Within PBEsol, Pb2SiC in R3m, no. 160 (remark: without LO-TO splitting) is found to have a highest phonon wavenumber at q = 0 (without LO–TO splitting) of 791 cm^-1.
Within r²SCAN+D3(BJ), coronene (C24H12) (at 3 GPa) (remark: without LO-TO splitting) is found to have a highest phonon wavenumber at q = 0 (without LO–TO splitting) of 3258 cm^-1.
Hf3Pt in Pm-3n, no. 223 was studied in PET-OMat-S (machine-learned potential) (remark: without LO-TO splitting), where its highest phonon wavenumber at q = 0 (without LO–TO splitting) equals 206 cm^-1.
Within PET-OMAD-S (machine-learned potential), CaPtGa6 in P4/mmm, no. 123 (remark: without LO-TO splitting) is found to have a highest phonon wavenumber at q = 0 (without LO–TO splitting) of 248 cm^-1.
LaGa2 in P6/mmm, no. 191 was studied in PBEsol (remark: without LO-TO splitting), where its highest phonon wavenumber at q = 0 (without LO–TO splitting) equals 246 cm^-1.
Ba5SnS6 in C2/m was studied in PET-OMat-S (machine-learned potential) (remark: without LO-TO splitting), where its highest phonon wavenumber at q = 0 (without LO–TO splitting) equals 225 cm^-1.
Within PET-MAD-S 1.6 (machine-learned potential), LiAg2PSe4 in I-4, no. 82 (remark: without LO-TO splitting) is found to have a highest phonon wavenumber at q = 0 (without LO–TO splitting) of 396 cm^-1.
Within PET-MAD-S 1.6 (machine-learned potential), CaYAu2Ga4 in Amm2, no. 38 (remark: without LO-TO splitting) is found to have a highest phonon wavenumber at q = 0 (without LO–TO splitting) of 217 cm^-1.